Crystal, Symmetry, Case, Functional, Remark, Result, experiment
chalcopyrite cadmium tin phosphide, No. 122, "point defect Ag(Cd), substituted fraction x = 1/8", HSE06 hybrid DFT, -, substitutional energy 1.60 eV, -
rhombohedral Sr2CaPt7Al2, No. 166, "point defect Cd(Al), dopant: Cd, 12.5%", r2SCAN meta-GGA, -, lattice parameter a 5.595 angstrom; cell length c 25.32 angstrom; average distance from the impurity site to the 6 nearest atoms 2.646 angstrom; volumetric strain based on volume per atom 0.770 %, -
CuFeSb, R3m, "(11-20) surface, 8.1 Å film", HSE06 hybrid DFT, doubtful: it includes the strain energy of another functional's geometry, γ_surf 0.87 J/m2, -
In3Te4, R-3m, -, vdW-DF-cx, -, "near-Fermi-level density of states (DOS, window half-width ≈ 0.4 eV) 0.261 states/eV per atom", -
Ta2Mo2Si2BC5, Cm, close pair, r2SCAN meta-GGA, -, "near-Fermi-level density of states (DOS, window half-width ≈ 0.4 eV) 0.459 states/eV per atom", -
hexagonal BaCaS2, No. 194, "point defect Na(Ca), substituted fraction x = 1/8", HSE06 hybrid DFT, "doubtful: the k-mesh, or the interpolation on it, may be too coarse", calculated widest band gap in the vicinity of the Fermi level 2.970 eV, -
cubic Nb6PdGa, No. 200, -, r2SCAN+rVV10, -, "near-Fermi-level density of states (DOS, window half-width ≈ 0.4 eV) 1.176 states/eV per atom", -
tetragonal Sr5SSe4, No. 139, -, DFT (PBEsol), -, Debye temperature from elastic constants 278.2 K, -
orthorhombic WSnS4, No. 59, "2D form, 2-layer", DFT-LDA, -, "near-Fermi-level density of states (DOS, window half-width ≈ 0.2 eV) 0.321 states/eV per atom", -
hexagonal Y3PdAl5, No. 189, "(10-10) face, 18.1 Å thick layer", SOGGA, -, electron work function 3.35 eV, -
Sn2Ge2TeSe3, Cm, -, r2SCAN meta-GGA, -, calculated band gap Eg 0.39 eV, -
MgTiZn2, -, "(110) surface slab, ~9 Å thick", DFT (PBEsol), -, "near-Fermi-level density of states (DOS, window half-width ≈ 0.2 eV) 0.796 states/eV per atom", -
orthorhombic Mo3Rh5, No. 38, "point defect W(Mo) (site 3 of 3), substituted fraction x = 1/12", vdW-DF2, doubtful: it includes the strain energy of another functional's geometry, substitutional energy 0.07 eV, -
orthorhombic FeCo6Ni2, No. 71, "(010) face, 11.0 Å thick layer", DFT (PBEsol), -, γ_surf 2.91 J/m2, -
orthorhombic AuAg, No. 51, "(110) face, 12.2 Å thick layer", DFT (PBEsol), -, electron work function 4.76 eV, -
monoclinic Au3Ag2Sn2, No. 12, -, TASK, -, "near-Fermi-level density of states (DOS, window half-width ≈ 0.2 eV) 0.298 states/eV per atom", -
zinc-blende GaAs, F-43m, "Sb substituting for Ga, 3.7% Sb", r2SCAN meta-GGA, -, lattice parameter a 5.705 angstrom; volumetric strain based on volume per atom 2.062 %, -
hexagonal BaCrS3, No. 194, -, DFT (PBEsol), -, lattice parameter a 6.582 angstrom; cell length c 5.480 angstrom; density 4.611 g cm⁻³; average distance from each atom to its closest neighbor 2.515 angstrom; closest atom–atom distance 2.321 angstrom, -
CaSn2Ge2O9, C2, -, DFT (PBEsol), -, formation energy -1.86 eV per atom, -
orthorhombic InS (indium monosulfide), No. 58, "point defect Ni(S), substituted fraction x = 1/16", HSE06 hybrid DFT, -, calculated widest band gap in the vicinity of the Fermi level 1.970 eV; calculated HOMO-LUMO energy gap ΔEHL 1.970 eV, "undoped InS (orthorhombic, Pnnm): band gap 1.9 eV"
CdGeO3 perovskite, Pnma, "(001) surface, 10.5 Å film", DFT (PBEsol), -, γ_surf 0.96 J/m2, -
triclinic Pd13Pt2Au18, No. 1, intermediate defect pair, MACE-MPA-0 (machine-learned potential), -, energy of the pair relative to the two isolated defects 0.181 eV, -
rhombohedral HfZrTaSe6, No. 146, -, rev-vdW-DF2, -, atomic volume 23.7 Å³ per atom, -
In2Sb4Se4Te5, -, "point defect Ge(Sb) (site 3 of 4) in a sheet, dopant: Ge, 25%", r2SCAN meta-GGA, -, electron work function 5.29 eV, -
hexagonal Zr4AlN3, No. 194, "point defect S(N) (site 1 of 2), substituted fraction x = 1/18", HSE06 hybrid DFT, -, substitutional energy 2.16 eV, -
MgCdZnO3, C2/m, "In substituting for Cd, 25% In", DFT-LDA, -, calculated widest band gap in the vicinity of the Fermi level 0.319 eV; calculated HOMO-LUMO energy gap ΔEHL 0.000 eV, -
PtAg, P-3m1, "(10-10) surface, 9.6 Å film", r2SCAN meta-GGA, "doubtful: the cells may differ in a second way, such as a distortion that only some of them made, so their differences needn't come from the stated change", γ_surf 1.24 J/m2, -
Sc3FeC4, Immm, -, HISS, -, net magnetization 0.26 μ_B/atom, -
rhombohedral InGa3N2As2, No. 160, -, DFT (PBEsol), -, GH 39.89 GPa; Young's modulus E in the Hill approximation 103.9 GPa; second-order elastic constant C11 138.0 GPa; second-order elastic constant C12 54.78 GPa; second-order elastic constant C13 51.64 GPa; second-order elastic constant C33 208.7 GPa, -
orthorhombic Cs2ZnSi, No. 63, "neutral point defect Vac(Cs), 32-site supercell, all Δμ = 0 relative to the elemental phases", DFT-LDA, doubtful: it includes the strain energy of another functional's geometry, E_form 0.99 eV, -
Ir3S8, R-3, "N substituting for S (3-fold site), 1 in 24", r2SCAN+SOC, -, "near-Fermi-level density of states (DOS, window half-width ≈ 0.4 eV) 0.209 states/eV per atom", -
K5AuI4, I4/mmm, "(001) surface, 17.3 Å film", DFT (PBEsol), -, ionisation energy 5.35 eV, -